First-principles data

formula, system, functional, remark, result
H transfer from adsorbed Hacac to the Ru(0001) surface to form adsorbed acetylacetonate, "Hacac: acetylacetone (enol), acac: acetylacetonate", RPBE//rev-vdW-DF2, "the reactant is unbound in this method, so this means little", activation barrier from the adsorbed reactant 0.66 eV
Al(CH₃)I₂* dissociation into AlI₂* and CH₃* on Mo(111), -, rev-vdW-DF2, this method missed its lab check, activation barrier from the adsorbed reactant 0.52 eV; energy of the transition state relative to the gas-phase reactant -3.52 eV